At the HSE06@PBE level, MgGeO<sub>2</sub> in Amm2 (at 10 GPa) shows a calculated smallest direct gap of 1.979 eV.